{"formula": "MnGa4", "sg": "Im-3m", "case": "neutral gallium on the manganese site, 30-site supercell", "xc": "TPSS", "electronic density of states near the Fermi level (within about 0.4 eV) [states/eV per atom]": 0.407, "spin polarization near EF [%]": 6.00, "M_tot per cell [Bohr magnetons]": 1.93, "maximum local spin moment [Bohr magnetons]": 1.347}
{"formula": "Pt2Al3", "sg": "P-3m1", "case": "neutral Al vacancy (6-fold site), 30-atom cell", "xc": "DFT-PBEsol", "electronic density of states near the Fermi level (within about 0.4 eV) [states/eV per atom]": 0.227}
{"formula": "Nb3CN2", "sg": "I4/mmm", "case": "tantalum-on-niobium substitution (next to 1 C and 5 N), Ta doping level: 16.7%", "xc": "LAK", "remark": "doubtful", "electronic density of states near the Fermi level (within about 0.4 eV) [states/eV per atom]": 0.386}
{"formula": "B2 LaMg", "sg": "Pm-3m", "xc": "DFT-PBEsol", "electronic density of states near the Fermi level (within about 0.4 eV) [states/eV per atom]": 1.036}
{"formula": "TaNb2CN2", "sg": "P3m1", "case": "tin-on-niobium substitution (next to 3 C and 3 N), substitution level 1/8", "xc": "DFT-PBE", "electronic density of states near the Fermi level (within about 0.4 eV) [states/eV per atom]": 0.413}
{"formula": "PdCd3", "sg": "Pm-3m", "xc": "RPBE", "electronic density of states near the Fermi level (within about 0.4 eV) [states/eV per atom]": 0.309}
{"formula": "MgSnSb2", "sg": "R3m", "xc": "DFT (LDA)", "electronic density of states near the Fermi level (within about 0.4 eV) [states/eV per atom]": 0.216}
{"formula": "Sn3Si4", "sg": "Cm", "case": "neutral interstitial oxygen atom, 42-site supercell", "xc": "DFT-PBEsol", "electronic density of states near the Fermi level (within about 0.4 eV) [states/eV per atom]": 0.169}
{"formula": "WMoN2", "sg": "P63/mmc", "xc": "r²SCAN+rVV10", "electronic density of states near the Fermi level (within about 0.4 eV) [states/eV per atom]": 0.372}
{"formula": "PtSSe", "sg": "P3m1", "xc": "r²SCAN+rVV10", "remark": "doubtful: it relaxed to a cell whose proportions differ from the given one's by over 8%", "electronic density of states near the Fermi level (within about 0.4 eV) [states/eV per atom]": 0.110}
{"formula": "PbSi5", "sg": "P3m1", "xc": "LDA+SOC", "electronic density of states near the Fermi level (within about 0.4 eV) [states/eV per atom]": 0.153}
{"formula": "ZrTi3Si8", "sg": "Amm2", "case": "neutral titanium on the silicon site (next to 4 Si, 2 Ti and 2 Zr), 36-site supercell", "xc": "DFT-PBEsol", "electronic density of states near the Fermi level (within about 0.4 eV) [states/eV per atom]": 0.384}
{"formula": "Nb2VTiN4", "sg": "P-3m1", "xc": "DFT-PBEsol", "electronic density of states near the Fermi level (within about 0.4 eV) [states/eV per atom]": 0.535}
{"formula": "RuPtPd4Bi6", "sg": "R-3", "xc": "DFT-PBEsol", "electronic density of states near the Fermi level (within about 0.4 eV) [states/eV per atom]": 0.549, "PtPd2Bi3–RuPd2Bi3 mixing energy (R-3c endmembers as reference) [meV per atom]": -0.189}
{"formula": "WMo2", "sg": "C2/m", "case": "Pb substituting for Mo (next to 4 Mo and 4 W), 1 in 24", "xc": "DFT (LDA)", "electronic density of states near the Fermi level (within about 0.4 eV) [states/eV per atom]": 0.581}
{"formula": "SiSn", "sg": "Fm-3m", "xc": "DFT-PBE", "remark": "doubtful", "electronic density of states near the Fermi level (within about 0.4 eV) [states/eV per atom]": 0.631}
{"formula": "PtPdSi", "sg": "Amm2", "case": "neutral Si vacancy (next to 5 Pd and 4 Pt), 36-atom cell", "xc": "DFT-PBEsol", "electronic density of states near the Fermi level (within about 0.4 eV) [states/eV per atom]": 0.318}
{"formula": "MnCoP", "sg": "P-62m", "xc": "revTPSS", "electronic density of states near the Fermi level (within about 0.4 eV) [states/eV per atom]": 0.558, "spin polarization near EF [%]": -41.28, "maximum local spin moment [Bohr magnetons]": 2.839}
{"formula": "SnSi2Ge3", "sg": "P3m1", "case": "In substituting for Sn, 1 in 4", "xc": "DFT-PBEsol", "electronic density of states near the Fermi level (within about 0.4 eV) [states/eV per atom]": 0.103}
{"formula": "Ca2Cd2AlAs", "sg": "P-6", "xc": "DFT-PBEsol", "electronic density of states near the Fermi level (within about 0.4 eV) [states/eV per atom]": 0.291}
{"formula": "Fe", "sg": "I4/mmm", "case": "cobalt at a substitutional site, substitution level 1/32", "xc": "DFT-PBE", "electronic density of states near the Fermi level (within about 0.4 eV) [states/eV per atom]": 1.284, "spin polarization near EF [%]": 2.19, "M_tot per cell [Bohr magnetons]": 1.545, "maximum local spin moment [Bohr magnetons]": 1.760}
{"formula": "TaNbMo2As8", "sg": "P1", "xc": "DFT-PBE", "electronic density of states near the Fermi level (within about 0.4 eV) [states/eV per atom]": 0.427, "NbMoAs4–TaMoAs4 mixing energy (Cm endmembers as reference) [meV per atom]": -0.240}
{"formula": "alpha′-Ag3In", "sg": "Pm-3m", "case": "magnesium-on-silver substitution, substitution level 1/24", "xc": "DFT-r2SCAN", "electronic density of states near the Fermi level (within about 0.4 eV) [states/eV per atom]": 0.295}
{"formula": "Nb2WVO8", "sg": "P2/m", "case": "fluorine-on-oxygen substitution (next to 2 Nb and 1 W), substitution level 1/16", "xc": "DFT-r2SCAN", "electronic density of states near the Fermi level (within about 0.4 eV) [states/eV per atom]": 0.362, "spin polarization near EF [%]": 19.89, "M_tot per cell [Bohr magnetons]": 2.298, "maximum local spin moment [Bohr magnetons]": 1.154}